Calculated properties

| compound | space group | theory | result | experimental value |
|---|---|---|---|---|
| SrCa<sub>4</sub>O<sub>5</sub> | I4/m, no. 87 | r2SCAN | ρ 3.76 g/cm^3; formation energy with respect to competing phases 24 meV/atom; cohesion energy 5.58 eV/atom | - |
| Ba<sub>2</sub>CaMoO<sub>6</sub> | I4/m, no. 87 | r2SCAN | ρ 5.70 g/cm^3; formation energy with respect to competing phases -48 meV/atom; cohesion energy 5.83 eV/atom | - |
| LiCaAs | P4/nmm | r²SCAN+rVV10 | ρ 3.29 g/cm^3; formation energy with respect to competing phases 19 meV/atom; cohesion energy 3.52 eV/atom | - |
| Cu2ReO5 | C2/m | r2SCAN | ρ 6.01 g/cm^3; formation energy with respect to competing phases 75 meV/atom; cohesion energy 4.89 eV/atom; total DOS at the Fermi energy 0.21 per eV per atom | - |
| SnNbS<sub>2</sub> | R-3m, no. 166 | r²SCAN+rVV10 | ρ 5.46 g/cm^3; formation energy with respect to competing phases 75 meV/atom; cohesion energy 5.04 eV/atom; total DOS at the Fermi energy 0.47 per eV per atom | SnNbS2 (P63/mmc): density = 5.51 g/cm³ (X-ray density, X-ray powder diffraction) |
| Er<sub>3</sub>CoI<sub>3</sub> | P2<sub>1</sub>/m, no. 11 | r²SCAN+rVV10 | ρ 7.52 g/cm^3; formation energy with respect to competing phases -6 meV/atom; total DOS at the Fermi energy 0.34 per eV per atom | - |
| α-magnesium pyrophosphate | P2<sub>1</sub>/c, no. 14 | r2SCAN | ρ 3.09 g/cm^3; formation energy with respect to competing phases -24 meV/atom; cohesion energy 5.51 eV/atom | density = 3.06 g/cm³ (monoclinic) |
| Hf6Hg4C5 | P-3m1 | PBEsol | ρ 13.29 g/cm^3; formation energy with respect to competing phases 10 meV/atom; total DOS at the Fermi energy 0.18 per eV per atom | - |